First-principles data

PBEsol on r2SCAN geometries run on titanium nitride in Fm-3m, Si dopant at an N lattice site, cation-plane coherent TB on (111), (remark: not checked against measurements) finished: segregation energy at the site closest to the fault plane (negative = bound) = -0.646 eV
rev-vdW-DF2 run on H in place of one Si atom in the top plane of the Co/Si-terminated CoSi(100) surface, H sits at the side of the vacancy, whose formation is included (remark: this method missed its lab check on pure metals; run without spin, though it may be magnetic) finished: segregation energy relative to the equivalent site 4.4 Å below the surface (negative if this site is favored) = -0.38 eV